| Crystal | Symmetry | System | Functional | Remark | Result |
|---|---|---|---|---|---|
| elementary step CH<sub>2</sub>C(CH)N* → CH<sub>2</sub>CCH* + N* on the Al/Cu-terminated θ-CuAl<sub>2</sub>(101) surface | - | - | harmonic transition-state theory on RPBE//rev-vdW-DF2 | the surface itself rearranges | log10 of the forward rate constant in s⁻¹ (200 °C) 4.9; log10 of the forward rate constant in s⁻¹ (300 °C) 6.5; log10 of the forward rate constant in s⁻¹ (400 °C) 7.7; log10 of the backward rate constant in s⁻¹ (300 °C, per site at unit coverages) 4.9 |
| c-boron nitride | - | defect pair of magnesium substituting for boron and carbon substituting for boron, charge -1, spin 1/2, about C1 symmetry, nucleus: B with 4 N at 1.56 to 1.57 Å, 2.35 Å from the atom with the most spin | HSE06 | this charge is never the stable one; in a test radical the isotropic part was over 25% off the all-electron value | principal ¹¹B hyperfine value (smallest in size) 15.5 MHz; principal ¹¹B hyperfine value (middle in size) 17.2 MHz; principal ¹¹B hyperfine value (largest in size) 19.9 MHz; core-polarization part of the isotropic ¹¹B hyperfine coupling -0.55 MHz |
| Ru(0001) with no preadsorbed species | - | band of the bend of CH bonded to two C, Pt and Ru (mixed with the C-C stretch of CH bonded to two C, Pt and Ru; the 2nd highest in wavenumber of 8 such; 2 modes per cell) at the reacting site after the step Pt(MeCp)Me3 → C9H15Pt* + H* (Pt(MeCp)Me3 dissociates at a C-H bond of the ring's methyl), slab model with a cell area of 1.0 nm² | r2SCAN+rVV10 | such values missed their lab check in r2SCAN+rVV10; the product may have lower forms | harmonic wavenumber of the band's lowest mode 1316 cm-1; harmonic wavenumber of the band's highest mode 1321 cm-1 |
| monoclinic ZrO2 | P21/c | Cl on O's site next to Nb on Zr's site, charge -1, spin 1/2, on the O site with 3 Zr at a mean 2.09 Å, about C1 symmetry, nucleus: Nb with 6 O at 2.12 to 2.34 Å and 1 Cl at 2.39 Å, part of the defect and with the most spin | PBEsol on HSE06 geometries | not checked against measurements | quadrupole coupling eQVzz/h of ⁹³Nb 36.0 MHz |
| Ge(100)-2×1 with the dangling bond of every dimer atom saturated by one H | - | etch step (*Ge)2(*GeH)Ge(OH) + H2O(g) → (*Ge)2Ge(OH)2 + *GeH2 (H2O breaking the Ge-Ge dimer bond), lateral cell size: 1.28 nm² | r2SCAN+rVV10 | this method missed its lab check on barriers | activation barrier (from the adsorbed state) 1.24 eV; transition-state energy (relative to the separated reactants) 0.73 eV; reverse barrier 1.00 eV |
| tetragonal MoSi<sub>2</sub> (molybdenum disilicide) | I4/mmm | free-standing (110) slab, 2.94 nm thick,, 13-atomic-layer slab, ordered F adsorption on the top side at a coverage of 5.6 × 10¹⁴ atoms/cm² | RPBE on rescaled r2SCAN geometries | - | density of states at the Fermi level (per atom of the conductor) 0.199 states/(eV atom) |
| the transition state of the gas-phase protolysis Hf(CH3O)2(NH2)2 + NH3 → Hf(CH3O)(NH2)3 + CH3OH | - | singlet path | ωB97X-D3(BJ) | - | magnitude of the imaginary frequency 792 cm-1; total Hirshfeld charge on the first reactant's atoms -0.01 e |
| parallel-stacked bilayer GaSe in the AbbA BccB configuration | - | ε<sub>biaxial</sub> = -2%, registry given bottom first, anions in caps | rev-vdW-DF2 | not checked against measurements | calculated band gap 1.82 eV |
| Zn(C<sub>2</sub>H<sub>5</sub>)<sub>2</sub>/W(110) | - | - | rev-vdW-DF2 | some starts fell apart, so it may be short-lived | shortest bond from adsorbate Zn to surface W 2.60 Å; shortest bond from adsorbate C to surface W 2.33 Å; longest Zn-C bond length within the adsorbate 2.34 Å; C-C bond length within the adsorbate 1.53 Å |
| 2H-MoS<sub>2</sub> (space group P63/mmc) with I replacing 2.08% of the S atoms (7.7×10²⁰ cm⁻³) | - | non-SOC calculation, bulk layered phase, ordered array of charge-neutral dopants, undoped lattice constants from r2SCAN+rVV10 | TASK on r2SCAN+rVV10 geometries | not checked against measurements; its carriers are neither clearly free nor bound; the conduction band edge is ill-defined | shift on doping of the lowest level into which the conduction band edge splits (majority spin) -0.348 eV; spectral weight of the lowest level into which the conduction band edge splits (majority spin) 20 %; shift on doping of the second-lowest level into which the conduction band edge splits (majority spin) -0.037 eV; spectral weight of the second-lowest level into which the conduction band edge splits (majority spin) 71 % |
| bare (110)-oriented molybdenum surface | - | C atom (bonded to 3 H and O; one of 3 alike) of intact adsorbed Si(nPr)(OMe)3, adsorption density 0.65 nm⁻² | r2SCAN+rVV10 | at best metastable, as a reacted form is lower | bond length C-H 1.09 Å; bond length C-O 1.45 Å; height above the adsorbate-free surface's top heavy atom 3.1 Å |
| Hf(HBr)(NH<sub>2</sub>)Br<sub>3</sub>* formation from Hf(NH<sub>3</sub>)Br<sub>4</sub>* on Hf/N-terminated HfN(100) | - | - | rev-vdW-DF2 | - | N-H distance in the transition state (breaking bond) 2.27 Å; Br-H distance in the transition state (forming bond) 1.45 Å; magnitude of the transition state's imaginary frequency (rigid slab) 180 cm-1; net Bader charge on the adsorbate in the transition state -0.83 e; zero-point correction to the forward barrier -0.18 eV |
| the reaction O3* → O2* + O* on Rh(211) precovered with 5.6 Cl per nm² | - | 1.07 nm² cell | harmonic transition-state theory on r2SCAN+rVV10//rev-vdW-DF2 | the same calculation in rev-vdW-DF2 missed its lab check on clean surfaces' barriers; an adsorbed state may be short-lived; no saddle, as the path falls straight to the products; the slab's lower magnetic state isn't used; may be too fast, as any rise to the separated fragments isn't counted; a reactant or product has no intact minimum | log10 of the backward rate constant in s⁻¹ (300 °C, per site at unit coverages) 1.2 |
| ZB gallium arsenide | - | defect pair of tin substituting for gallium and an arsenic-on-gallium antisite defect, charge +1, atom: Ga with 4 As at 2.44 to 2.47 Å, 4.0 Å from the defect | HSE06 ΔSCF on r2SCAN geometries | such values missed their lab check, which had only other elements; one k-point can split like atoms by about 0.3 eV | core-level Ga 2p binding-energy shift (relative to the perfect crystal) 0.32 eV |
| 2H-MoS<sub>2</sub> (space group P63/mmc) with Ta replacing 3.12% of the Mo atoms (5.8×10²⁰ cm⁻³) | - | bulk layered crystal, charge-neutral dopants in a periodic supercell, lattice of the undoped host from r2SCAN+rVV10, local symmetry -6m2 | r2SCAN+rVV10 | not checked against measurements | mean nearest-neighbor distance of Ta 2.438 Å; displacement of Ta from the lattice site 0.00 Å; mean nearest-neighbor distance of the replaced atom in the undoped host 2.405 Å |
| amorphous SiO<sub>2</sub> on single-layer MoS<sub>2</sub> | - | O dangling bond (backed by one Si) (charge -1; 1.5 Å into the amorphous SiO2 from the interface; nearest its centre are O at 0.0 Å, H at 1.4 Å and Si at 1.6 Å) in a stack | PBEsol on HSE06+D3(BJ) geometries | atoms' shifts narrowly missed their lab check; one small model of the interface | initial-state O 1s binding-energy shift caused by the defect (one atom 0.0 Å from the defect's centre) -3.69 eV; initial-state Si 2p binding-energy shift caused by the defect (one atom 1.6 Å from the defect's centre) -2.03 eV; initial-state O 1s binding-energy shift caused by the defect (one atom 2.5 Å from the defect's centre) -1.78 eV; initial-state O 1s binding-energy shift caused by the defect (one atom 2.7 Å from the defect's centre, the lower in value of 2 sorts there) -1.38 eV; initial-state O 1s binding-energy shift caused by the defect (mean over 2 atoms 2.7 Å from the defect's centre, the higher in value of 2 sorts there) -1.23 eV; initial-state S 2p binding-energy shift caused by the defect (one atom 3.3 Å from the defect's centre) -0.40 eV |
| ferroelectric orthorhombic hafnium oxide | - | nitrogen substituting for oxygen, on O bonded to 3 Hf at 2.10 Å on average, magnetization 1 μB per cell at charge +4 and 0 μB per cell at charge +3 | r²SCAN | it has rearranged away from the named sites; one charge is never the lowest (negative U); from an extrapolated curve; such values missed their lab check | relaxation energy (charge +4, from the geometry of charge +3) 1.07 eV; Huang Rhys factor (charge +4, from the geometry of charge +3) 28 |
| diamond cubic silicon | Fd-3m | defect pair of a sodium interstitial defect and gold on a lattice site, charge -2, atom: Au with 4 Si at 2.31 to 2.44 Å and 1 Na at 2.55 Å, part of the defect | r2SCAN ΔSCF | such values missed their lab check, which had only other elements; the reference defect: the ground state's spin is unsure; one k-point can split like atoms by about 0.3 eV; the frozen core may make Au's shifts too large; less sure, as charge may have moved towards the hole | core-level Au 4f binding-energy shift (relative to Au on Si's site at charge -1) -1.07 eV; final-state (screening) part of the Au 4f shift (relative to Au on Si's site at charge -1) 0.04 eV |
| a-In–Ga–Zn–O with cation ratio In:Ga:Zn = 5:1:3 | - | In atom (bonded to 5 O; 3.08 Å from the defect) at interstitial H (charge -1; as a hydroxyl; nearest metals Zn at 2.6 Å, In at 2.6 Å, Ga at 2.6 Å, Zn at 2.6 Å and Ga at 2.7 Å) | r²SCAN | not checked against measurements; a learned potential made the glass; it may ionize in a larger cell; metals trap two of the electrons, and in HSE06 such forms are almost never as stable as charge +1; includes a lasting rearrangement of the glass; without the cell's charged background, about 0.2 eV higher per unit of positive charge; with the core hole its sign may differ | initial-state In 1s binding-energy shift (relative to its element's mean in the defect-free film) 0.27 eV; initial-state In 1s binding-energy shift (relative to the same atom without the defect) 0.03 eV |
| Fe_2 cluster on α-cristobalite SiO<sub>2</sub>(101) (2.4 OSiMe3/nm², 2.4 OH/nm²) | - | - | r2SCAN+rVV10 | this method missed its lab check; reactions weren't searched for, so a lower one may exist | energy of a form that breaks surface bonds, relative to the lowest intact form -1.76 eV |
| F-containing As vacancy near the interface of Al<sub>2</sub>O<sub>3</sub> on an As-terminated GaAs(001) surface | - | d = 0.7 Å into GaAs, interface 1: upper As-term. GaAs(001)/Al<sub>2</sub>O<sub>3</sub> | r²SCAN | one site in one model; includes a wider rearrangement of the stack; the defect moves or rebonds away from this site; its depth differs with its charge; not checked against measurements | passivation reaction energy (negative if exothermic) exchanging atoms with F2 molecules (Fermi level at mid-gap of GaAs) -5.56 eV; passivation reaction energy (negative if exothermic) from HF, releasing 1/2 H2 (Fermi level at mid-gap of GaAs) -2.74 eV |
| reaction of adsorbed NH<sub>3</sub> with adsorbed I to form adsorbed NH<sub>2</sub> and adsorbed HI on the Al-terminated (100) facet of NiAl | - | - | harmonic transition-state theory on r2SCAN+rVV10//rev-vdW-DF2 | the same calculation in rev-vdW-DF2 missed its lab check on barriers; no saddle, and the path may rise further | log10 of the forward rate constant in s⁻¹ (200 °C, per site at unit coverages) -7.9; log10 of the forward rate constant in s⁻¹ (300 °C, per site at unit coverages) -4.1; log10 of the forward rate constant in s⁻¹ (400 °C, per site at unit coverages) -1.4; log10 of the backward rate constant in s⁻¹ (300 °C, per site at unit coverages) 8.9 |
| reaction [Pb(H<sub>2</sub>PO<sub>4</sub>)(H<sub>2</sub>O)<sub>4</sub>]⁺ + H<sub>2</sub>PO<sub>4</sub>⁻ ⇌ [Pb(H<sub>2</sub>PO<sub>4</sub>)<sub>2</sub>(H<sub>2</sub>O)<sub>3</sub>] + H<sub>2</sub>O in water | - | ligand, in any protonation state: phosphate | ωB97M-V/SMD//B3LYP-D4 with no outer waters | this method missed its lab check; the method's mean absolute error on like measurements is 9.3 log units | log10 of the binding constant at 25 °C 7.1; standard Gibbs energy of reaction at 25 °C -40.6 kJ/mol |
| Si(001) with an overlayer of SiO<sub>2</sub> (model 3) | - | O atom (bonded to 2 Si at 1.62 to 1.64 Å with an angle of 144°; 4.1 Å from the defect's centre; 0.6 Å into the amorphous SiO2 from the interface) at a Si vacancy with added H (charge 0; spin moment 1 μB; 3.0 Å into the Si from the interface) in a stack | HSE06 ΔSCF | atoms' shifts narrowly missed their lab check; one small model of the interface; the mean of any spin-split line; atoms move off their sites | core-level O 1s binding-energy shift (relative to the same atom without the defect) 0.04 eV |